Computed values

harmonic transition-state theory on r2SCAN+rVV10//rev-vdW-DF2 predicts that the reaction Ru(PhEt)(chd)* → Ru(cyclo[C(CH2CH2)CHCHCHCHCH])(chd)* + H* on Ru(10-15) precovered with 5.9 O per nm² (1.69 nm² cell, PhEt: ethylbenzene, chd: 1,3-cyclohexadiene) (remark: the same calculation in rev-vdW-DF2 missed its lab check on clean surfaces' barriers; the layer rearranges into a higher form than its reference, and a lower one may exist; the search may have missed a lower arrangement of the layer; may be too fast, as any rise to the separated fragments isn't counted) has a log10 of the reactive sticking probability at 300 °C, assuming no blocking by the layer of 0.0.